{"compound": "R8 Si", "space_group": "R-3", "system": "-0.5% biaxial strain in the (0001) plane", "method": "PBEsol", "frequency of the lowest Γ-point optical mode (negative values denote imaginary frequencies) [cm⁻¹]": 116.5}
{"compound": "Sc3YAl2N6", "space_group": "C2/m", "method": "LDA", "hole effective mass (harmonic mean over directions) [m0]": 0.348}
{"compound": "strontium titanate (SrTiO3)", "space_group": "P4mm, no. 99", "method": "LDA", "unit-cell parameter a [angstrom]": 3.862, "cell parameter along the c axis [angstrom]": 3.862, "density [g/cm3]": 5.290, "average nearest-neighbor distance ⟨dNN⟩ [angstrom]": 2.084, "minimum distance from Ti to any other atom [angstrom]": 1.918, "measured": "SrTiO3 (Pm-3m): density = 5118 kg/m³ (single crystal)"}
{"compound": "FeCoNi2B4", "space_group": "Cm, no. 8", "method": "PBE", "volume per atom [Å³/atom]": 8.0}
{"compound": "ZrTiCr2N4", "space_group": "P2/m, no. 10", "method": "WC", "magnetic moment per atom [μB per atom]": 0.51}
{"compound": "Ni4AgCuBi2", "space_group": "Pm, no. 6", "method": "AM05", "remark": "doubtful: it includes the strain energy of another functional's geometry", "formation energy per atom [eV/atom]": 0.16}
{"compound": "Fe3CoNi2P3", "space_group": "Amm2, no. 38", "method": "PET-OMat-S (machine-learned potential)", "GH [GPa]": 79.55, "isotropic Young's modulus in the Voigt–Reuss–Hill (VRH) scheme [GPa]": 210.2}
{"compound": "ordered Ge0.75Si0.25O2", "space_group": "Immm, no. 71", "system": "-3.6% uniaxial strain along [100]", "method": "PBE", "maximum distance from Si to its first-shell neighbors [angstrom]": 1.918, "strain averaged over the two transverse directions [%]": 1.388}